Computed values

According to LDA, Te_Se (site 2 of 3) in GaLa3MnSe7 [P6_3] (1 of 28 replaced) (remark: not the ground state; doubtful: it includes the strain energy of another functional's geometry) has a substitution energy E_sub of 0.76 eV. At the LDA level, Zn_Ni^{×} in NiScZn3 [Pm-3m] (30 atoms per supercell, pure elements as reference) (remark: doubtful: it includes the strain energy of another functional's geometry) shows an E_form of 0.03 eV.